Task: estimate the PET-OMat-S (machine-learned potential) result for cubic IrPt3 (Pm-3m).
Answer: formation energy from the elements 0.08 eV atom⁻¹

Q: What does DFT-r2SCAN give for rhombohedral CaIn2PbBr6 (R3)?
A: The formation energy from the elements is -1.40 eV atom⁻¹.

Q: What does DFT-r2SCAN give for tetragonal Ca2Mg3La (P4/mmm)?
A: The formation energy from the elements is -0.09 eV atom⁻¹.

Task: estimate the DFT-r2SCAN result for orthorhombic ScIn3Bi2O4 (Amm2).
Answer: formation energy from the elements -1.40 eV atom⁻¹

Q: What does DFT-r2SCAN give for tetragonal Hf4O5 (I4/m)?
A: The formation energy from the elements is -2.80 eV atom⁻¹.

Task: estimate the DFT-HSE06 result for orthorhombic Mn2Co3Si (Cmmm) (remark: doubtful: it includes the strain energy of another functional's geometry).
Answer: formation energy from the elements -0.20 eV atom⁻¹

Task: estimate the DFT-PBEsol result for orthorhombic TiNiAl2 (Cmcm).
Answer: formation energy from the elements -0.52 eV atom⁻¹

Task: estimate the WC result for tetragonal La2ScAg (P4mm) (remark: doubtful: it includes the strain energy of another functional's geometry).
Answer: formation energy from the elements -0.08 eV atom⁻¹

Q: What does r2SCAN+D3(BJ) give for NbCl3Br (C2/m)?
A: The formation energy from the elements is -1.51 eV atom⁻¹.

Q: What does DFT-PBEsol give for Hf4AgAu3Cu16 (P-43m)?
A: The formation energy from the elements is -0.26 eV atom⁻¹.

Task: estimate the rSCAN result for a two-dimensional structure of monoclinic AlB3N2P2 (Cm) (number of layers: 1) (remark: doubtful: it includes the strain energy of another functional's geometry).
Answer: formation energy from the elements -0.36 eV atom⁻¹

Q: What does r2SCAN-L give for orthorhombic TaW2Sn (Ama2)?
A: The formation energy from the elements is 0.19 eV atom⁻¹.

Task: estimate the DFT-HSE06 result for trigonal Zr2TaSiC4 (P3m1) (remark: doubtful: it includes the strain energy of another functional's geometry).
Answer: formation energy from the elements -0.09 eV atom⁻¹

Q: What does DFT-HSE06 give for MoPd5 (Cmmm) (remark: doubtful: it includes the strain energy of another functional's geometry)?
A: The formation energy from the elements is -0.10 eV atom⁻¹.

Q: What does r2SCAN+D3(BJ) give for orthorhombic Ga2Te5 (Cmc21)?
A: The formation energy from the elements is -0.28 eV atom⁻¹.

Task: estimate the TM result for a two-dimensional structure of monoclinic PtSe4 (P21/c) (number of layers: 1) (remark: doubtful: it includes the strain energy of another functional's geometry).
Answer: formation energy from the elements -0.11 eV atom⁻¹

Q: What does DFT-PBEsol give for tetragonal SrAgAlGa5 (P4mm)?
A: The formation energy from the elements is -0.26 eV atom⁻¹.

Task: estimate the PET-OMAD-S (machine-learned potential) result for monoclinic Ta4W3 (Cm).
Answer: formation energy from the elements -0.06 eV atom⁻¹

Task: estimate the SG4 result for rhombohedral Sc4Rh2CuZn (R-3m) (remark: doubtful: it includes the strain energy of another functional's geometry).
Answer: formation energy from the elements -0.61 eV atom⁻¹

Q: What does SOGGA give for orthorhombic CuSbTe (Pnma)?
A: The formation energy from the elements is 0.03 eV atom⁻¹.

Task: estimate the DFT-r2SCAN result for orthorhombic CsRu2AsP (Cmcm).
Answer: formation energy from the elements -0.63 eV atom⁻¹

Task: estimate the DFT-r2SCAN result for Rb2LiCrBr6 (P-3m1).
Answer: formation energy from the elements -1.73 eV atom⁻¹

Task: estimate the PET-OMAD-S (machine-learned potential) result for cubic Rb2NbI6 (Fm-3m).
Answer: formation energy from the elements -1.06 eV atom⁻¹

Task: estimate the DFT-r2SCAN result for tetragonal Cs2RuCl4Br2 (I4/mmm).
Answer: formation energy from the elements -1.47 eV atom⁻¹